Computed values

DFT-PBE gives O substituting for Cl (site 1 of 3) in Na3Ag2Cl5 (space group C2/m) (1 in 15) a total magnetic moment per cell of 1 Bohr magnetons and a largest single-site spin moment (m_max) of 0.645 Bohr magnetons.
DFT (LDA) predicts that the (110) surface of AlB2P3 (space group Cmc2_1) (t_film = 5.2 Å) has an ionization energy of 5.66 eV.
DFT (LDA) predicts that Ga10P8SbAs (space group Pm) (remark: doubtful: the gap is so narrow that the bands may be crossed or inverted) has a calculated energy gap of 0.13 eV.
DFT (LDA) gives the (110) surface of rock salt ScP (t_film = 7.4 Å) (remark: doubtful: it includes the strain energy of another functional's geometry) a surface formation energy of 1.83 J m⁻².
DFT-PBEsol predicts that a neutral vacant P site (Va_P) in ordered AlP0.5As0.5 (space group P-4m2) (supercell of 32 atoms) has an average outward displacement of the defect's nearest neighbors of -0.208 angstrom and a maximum atomic displacement in the host lattice of 0.239 angstrom.
DFT-PBEsol gives the (10-10) surface of WC (space group P6_3/mmc) (t_film = 5.1 Å) a work function of 4.65 eV. Measurements on WC (P-6m2) find a work function of 4.3 eV.
PET-OMat-S (machine-learned potential) gives an As-on-Sn substitution (As_Sn) (site 4 of 6) in ordered Si0.5Sn0.5 (space group P3m1) (substituted fraction x = 1/18) a ΔE_sub of 0.21 eV.
DFT (LDA) gives the (001) surface of AlPO4 (space group P21) (4.5 Å film) (remark: doubtful: it includes the strain energy of another functional's geometry) a surface formation energy of 0.55 J m⁻².